| crystal | symmetry | system | theory | remark | result |
|---|---|---|---|---|---|
| Zn2Ag2Sr3P4 | P-3m1 | - | HSE06 | - | compression modulus 62 GPa |
| Ca2FeWO6 | Fm-3m | - | HSE06 | doubtful: the run may have ended in a false, metastable or unconverged electronic or spin state | net magnetic moment μ 0.00 μ_B/atom |
| Rh2NiAl | P4/mmm | - | HSE06 | - | volume per atom 12.6 A^3/atom |
| ordered AlP0.5As0.5 | P-4m2 | at 2 GPa | PBEsol | - | volume per atom 21.1 A^3/atom |